1. GdGeMn2Si (I4mm): DFT (r2SCAN) density 6.92 g/cm³, energy above competing phases 2 meV/atom, cohesive energy 4.40 eV/atom, states at Fermi level 0.66 per eV per atom
2. BaSiZn (P4/nmm): DFT (r2SCAN) energy of formation -0.41 eV per atom
3. CsIF4 (I4/mcm): hybrid DFT (HSE06) net moment 0.00 μB per atom
4. Ni4SiU (Cmmm): DFT (r2SCAN) volume 13.3 Å³ per atom